Calculated properties

At the r2SCAN molecular dynamics level, the recoil ejection of AlCl from the surface of reconstructed amorphous Al₂O₃ with OH, plus 0.9 HCl per nm² (kick along the outward normal to the group fragment of 1 Al and 1 Cl as a whole, which has 4 Al-O bonds to the surface and whose Al lies 2.50 Å below the highest atom, 1.11 nm² cell at 0 K, one trajectory after a recoil of 20.39 eV) (remark: a learned potential made the glass) shows a rise of the fragment of 1 Al and 1 Cl (at 6.83 fs) of 0.54 Å, a rise of the fragment of 1 Al and 1 Cl (at 13.87 fs) of 1.05 Å, a rise of the fragment of 1 Al and 1 Cl (at 21.32 fs) of 1.54 Å, a rise of the fragment of 1 Al and 1 Cl (at 30.93 fs) of 2.07 Å, a rise of the fragment of 1 Al and 1 Cl (at 41.42 fs) of 2.56 Å and a rise of the fragment of 1 Al and 1 Cl (at 53.42 fs) of 3.06 Å.